DFT results

Crystal; Space group; Theory; ΔEf [eV per atom]
Pr4Te3I; I4/mmm, tetragonal; r2SCAN meta-GGA; -1.5